{"compound": "Al/Ru-terminated RuAl(110): Al(Me-amd)(CH3)2* -> Al(CH3)2* + Me-amd*", "system": "Me-amd: N,N'-dimethylacetamidinate", "method": "rev-vdW-DF2", "remark": "further bonds break past the saddle", "Al-N separation at the saddle point for the dissociating bond [angstrom]": 2.46, "magnitude of the imaginary frequency at the transition state in the rigid-slab approximation [cm-1]": 94, "q_Bader(ads) at the TS [e]": 0.03, "E_ZPE(TS) − E_ZPE(IS) [eV]": -0.02}